[GGA-PBEsol] ScTe4 [P4/mcc], (101) surface, 9.7 Å film: surface energy = 0.4 J m⁻²
[GGA-PBEsol] 6H-barium ruthenate [P63/mmc, hexagonal], N atom occupying an O lattice site (site 1 of 2), substitution level 1/18: density of states within about 0.4 eV of the Fermi energy = 0.619 states/eV per atom
[r²SCAN+rVV10] beta′-molybdenum(VI) oxide, Ni atom occupying a Mo lattice site (site 1 of 2), substitution level 1/8: total spin magnetic moment of the cell = 2 μ_B, highest spin moment of any atom = 0.853 μ_B
[SG4] WPd8 [I4/mmm, tetragonal], (100) slab, 8.2 Å thin film: work function φ = 4.8 eV
[PET-OMat-S (machine-learned potential)] GaAlTe3 [Cc]: volume per atom = 33 A^3/atom
[HSE06+D3(BJ)] NbSe2 (niobium diselenide) [P63/mmc, hexagonal], In atom occupying a Nb lattice site (site 2 of 2), substitution level 1/12: density of states within about 0.4 eV of the Fermi energy = 0.488 states/eV per atom
[GGA-PBEsol] TaMn [Pm-3m, cubic], (110) slab, 10.7 Å thin film: surface energy = 3.2 J m⁻²
[GGA-PBEsol] Tl2InBiBr6 [R3, rhombohedral], Cl atom occupying a Br lattice site (site 2 of 2), substitution level 1/18: substitutional energy = -0.2 eV